{"formula": "BaZrTe3 (barium zirconium telluride)", "sg": "Pnma, No. 62", "xc": "r²SCAN", "enthalpy of formation [eV atom⁻¹]": -1.48}
{"formula": "Ga3AlSb4 (gallium aluminum antimonide)", "sg": "I-42m, No. 121", "xc": "r²SCAN", "enthalpy of formation [eV atom⁻¹]": -0.24}
{"formula": "Ce3SbAs2", "sg": "Immm, No. 71", "xc": "r2SCAN+rVV10", "enthalpy of formation [eV atom⁻¹]": -1.57}
{"formula": "Pb4Zr3TeO13", "sg": "R3m, No. 160", "xc": "r2SCAN+rVV10", "enthalpy of formation [eV atom⁻¹]": -2.38}
{"formula": "Y8Sc18SnN27 (yttrium scandium tin nitride)", "sg": "P-3m1, No. 164", "xc": "r2SCANh", "enthalpy of formation [eV atom⁻¹]": -1.99}
{"formula": "beta-Al2TiO5", "sg": "Cmcm", "xc": "r²SCAN", "enthalpy of formation [eV atom⁻¹]": -3.29, "expt.": "formation enthalpy = -2607.1 kJ/mol (rhomb, 298 K)"}
{"formula": "Li16Tl15AgZn16S32", "sg": "P1, No. 1", "xc": "r2SCANh", "enthalpy of formation [eV atom⁻¹]": -0.95}
{"formula": "KCuSe (potassium copper selenide)", "sg": "P63/mmc, No. 194", "xc": "r2SCANh", "enthalpy of formation [eV atom⁻¹]": -0.87}
{"formula": "AlAs (aluminum arsenide)", "xc": "r²SCAN", "enthalpy of formation [eV atom⁻¹]": -0.63, "expt.": "formation enthalpy = -0.6 eV/atom"}
{"formula": "Nb3Cr3N (niobium chromium nitride)", "sg": "Fd-3m, No. 227", "xc": "r²SCAN", "enthalpy of formation [eV atom⁻¹]": -0.34}
{"formula": "intermetallic TaPd12Sn3", "sg": "Im-3m, No. 229", "xc": "r²SCAN", "enthalpy of formation [eV atom⁻¹]": -0.49}
{"formula": "ScMgCo4B4 (scandium magnesium cobalt boride)", "sg": "I41/amd, No. 141", "case": "NSP calculation", "xc": "r²SCAN", "enthalpy of formation [eV atom⁻¹]": -0.39}